DFT results

DFT (r2SCAN) run on low-density amorphous InGaZnO4 (4.75 g/cm³), Zn atom (bonded to 4 O; 2.98 Å from the defect) at an O vacancy holding two H (charge +2; as one H on metal and a hydroxyl; the missing O was bonded to 2 In and 1 Zn; nearest metals In at 2.0 Å, Zn at 2.5 Å, Zn at 2.8 Å, Zn at 3.7 Å and Ga at 4.0 Å) (remark: such values missed their lab check; a learned potential made the glass; includes a lasting rearrangement of the glass) finished: ⁶⁷Zn C_Q = 20.0 MHz, asymmetry parameter of the nuclear quadrupole interaction = 0.42